{"compound": "substitutional Re on the W site in amorphous Ni55W45", "system": "averaged over sites", "method": "r2SCAN", "remark": "not checked against measurements; a learned potential made the glass; only 1 site gave a value; sites were chosen for an easy hop of the host's atom", "binding energy of the solute–V_W pair at neighbouring sites (positive = bound) [eV]": -0.02, "jump barrier into an adjacent tungsten vacancy [eV]": 1.07}
{"compound": "Mg on W's site in amorphous W39Si23N38", "system": "mean over sites", "method": "RPBE on r²SCAN geometries", "remark": "not checked against measurements; a learned potential made the glass; sites were chosen for an easy hop of the host's atom", "binding energy of the solute–V_W pair at neighbouring sites (positive = bound) [eV]": 0.18}
{"compound": "Zr on W's site in amorphous WSi2", "system": "mean over sites", "method": "r2SCAN", "remark": "not checked against measurements; a learned potential made the glass; only 2 sites gave a value; sites were chosen for an easy hop of the host's atom", "binding energy of the solute–V_W pair at neighbouring sites (positive = bound) [eV]": -0.08}
{"compound": "substitutional Ge on the W site in amorphous W39Si23N38", "system": "averaged over sites", "method": "RPBE on r²SCAN geometries", "remark": "not checked against measurements; a learned potential made the glass; some hops don't start from their lowest state; some hops differ from the host atom's; sites were chosen for an easy hop of the host's atom", "binding energy of the solute–V_W pair at neighbouring sites (positive = bound) [eV]": 0.20}